When an isolated sheet of ordered W<sub>0.5</sub>Mo<sub>0.5</sub>Te<sub>2</sub> is calculated with PW91, the effective mass of electrons is 0.42 m_e.

We ran PBE0 on cuprite (red copper oxide) (under biaxial strain of +0.75% in the (001) plane) and found that its calculated band-gap energy is 2.83 eV. When unstrained Cu2O (Pn-3m) is measured, the band gap is 2.17 eV (300 K, direct).

When AlLaO<sub>6</sub>SrTi [F-43m, no. 216] is calculated with DFT-PBEsol, the calculated band-gap energy is 2.86 eV.

When Fe<sub>3</sub>Mn [P-6m2, no. 187] is calculated with DFT-r2SCAN (remark: doubtful: it includes the strain energy of another functional's geometry), the energy difference ΔE with respect to the Cmmm phase is 435.7 meV atom⁻¹.

When C<sub>2</sub>Si [P3m1, no. 156] is calculated with GFN1-xTB (tight binding), the lowest optical-branch frequency at the BZ center (negative for an imaginary mode) is 215.5 cm⁻¹.

We ran GFN1-xTB (tight binding) on ordered Ga<sub>0.75</sub>Al<sub>0.25</sub>P<sub>0.75</sub>As<sub>0.25</sub> [Cm, no. 8] (under biaxial strain of +3% in the (001) plane) and found that its volume per atom is 23.2 Å³/atom.

We ran DFT-PBE on AlMg<sub>6</sub>Sn [P-6m2, no. 187] (under biaxial strain of +1.5% in the (11-20) plane) and found that its N(E) within ~0.2 eV of E<sub>F</sub> is 0.387 states/eV per atom, its strain energy is 2.326 meV atom⁻¹ and its direction-averaged in-plane stress σ<sub>ip</sub> (positive for tension) is 1.077 GPa.

When NbW [Pm-3m, no. 221] (at p = 16 GPa) is calculated with PET-MAD-S 1.6 (machine-learned potential) (remark: without LO-TO splitting), the maximum zone-center phonon frequency (no LO-TO splitting) is 221 cm⁻¹.